DFT results

crystal & symmetry & case & experiment & method & result \\
\hline
ordered LaAs$_{0.5}$Sb$_{0.5}$ & R$\bar{3}$m & Se-for-As substitution, 1 in every 7 substituted & - & r2SCAN meta-GGA & length of lattice vector a 4.498 Å; c-axis length 22.13 Å; average distance from the dopant site to its 6 nearest neighbors 3.176 Å; lattice volume change on a per-atom basis -0.262 % \\
GeSi$_{8}$C & Imm2 & P-for-Si substitution (site 5 of 8), 1 in every 40 substituted & - & r2SCAN meta-GGA & length of lattice vector a 3.708 Å; lattice parameter b 3.697 Å; c-axis length 26.31 Å; average distance from the dopant site to its 4 nearest neighbors 2.299 Å; lattice volume change on a per-atom basis -0.477 % \\
LaO$_{2}$ & P$\bar{1}$ & - & - & r2SCAN meta-GGA & length of lattice vector a 3.950 Å; lattice parameter b 6.022 Å; c-axis length 6.982 Å \\
TiMo$_{2}$Al & F$\bar{4}$3m & Ga-for-Al substitution, 1 in every 16 substituted & - & r2SCAN meta-GGA & length of lattice vector a 6.282 Å; average distance from the dopant site to its 8 nearest neighbors 2.715 Å; lattice volume change on a per-atom basis -0.071 % \\
Cs$_{3}$CuF$_{6}$ & P$\bar{1}$ & Cl-for-F substitution (site 3 of 3), 1 in every 18 substituted & - & DFT (PBEsol) & length of lattice vector a 6.635 Å; lattice parameter b 6.878 Å; c-axis length 6.497 Å; mean distance between the dopant and the closest atom 2.303 Å; lattice volume change on a per-atom basis 3.828 % \\
h-TiAl$_{2}$ & - & In-for-Ti substitution, 1 in every 12 substituted & - & r2SCAN meta-GGA & length of lattice vector a 3.945 Å; lattice parameter b 12.10 Å; c-axis length 4.012 Å; average distance from the dopant site to its 12 nearest neighbors 2.881 Å; lattice volume change on a per-atom basis 1.551 % \\
ordered PtSe$_{1.2}$Te$_{0.8}$ & P$\bar{1}$ & P-for-Se substitution (site 2 of 3), 1 in every 12 substituted & - & rVV10 & length of lattice vector a 3.945 Å; lattice parameter b 6.620 Å; c-axis length 14.54 Å; average distance from the dopant site to its 3 nearest neighbors 2.448 Å; lattice volume change on a per-atom basis -0.770 % \\
Y3Sc2AlN6 & Cm & - & - & r2SCAN meta-GGA & length of lattice vector a 14.65 Å; lattice parameter b 3.256 Å; c-axis length 6.526 Å; interaxial angle β in the conventional cell 102.4 ° \\
pyrochlore Gd$_{2}$Hf$_{2}$O$_{7}$ & - & - & a = 10.49 Å (pyrochlore, X-ray diffraction) & DFT (PBEsol) & length of lattice vector a 10.48 Å \\
AuCo$_{3}$N & Pm$\bar{3}$m & - & - & DFT (PBEsol) & length of lattice vector a 3.775 Å; density 11.97 g cm⁻³; average nearest-neighbor distance ⟨d$_{NN}$⟩ 2.044 Å; average distance d$_{avg}$ from Co to the 2 nearest atoms 1.888 Å \\
B20 FeSi & - & Ge-for-Fe substitution, 1 in every 16 substituted & - & DFT (PBEsol) & length of lattice vector a 4.430 Å; average distance from the dopant site to its 13 nearest neighbors 2.587 Å; lattice volume change on a per-atom basis 1.803 % \\
AgTaO$_{3}$ & R$\bar{3}$c & Nb-for-Ta substitution, 1 in every 8 substituted & - & r2SCAN meta-GGA & length of lattice vector a 5.525 Å; c-axis length 13.79 Å; average distance from the dopant site to its 6 nearest neighbors 1.993 Å; lattice volume change on a per-atom basis -0.013 % \\
antiperovskite Ba$_{3}$SnO & Pm$\bar{3}$m & Se-for-O substitution, 1 in every 8 substituted & - & r2SCAN meta-GGA & length of lattice vector a 5.554 Å; average distance from the dopant site to its 6 nearest neighbors 3.018 Å; lattice volume change on a per-atom basis 4.875 % \\
CoNiZnGe & F$\bar{4}$3m & - & - & r2SCAN meta-GGA & length of lattice vector a 5.743 Å; density 8.965 g cm⁻³; average nearest-neighbor distance ⟨d$_{NN}$⟩ 2.487 Å; smallest interatomic separation 2.487 Å \\
Sc$_{6}$RuCo & I4/mmm & - & - & DFT (PBEsol) & length of lattice vector a 4.448 Å; c-axis length 16.00 Å; density 4.507 g cm⁻³; average nearest-neighbor distance ⟨d$_{NN}$⟩ 2.809 Å; smallest interatomic separation 2.697 Å \\
CaCuPtO$_{4}$ & Imma & Cl-for-O substitution (4-fold site), 1 in every 16 substituted & - & r2SCAN meta-GGA & length of lattice vector a 5.808 Å; lattice parameter b 6.157 Å; c-axis length 9.980 Å; average distance from the dopant site to its 4 nearest neighbors 2.610 Å; lattice volume change on a per-atom basis -0.353 % \\